Simulation summary

Crystal	Space group	Method	Formation energy [eV/atom]
SnAlMo2Ti4	R-3m	PBE	-0.28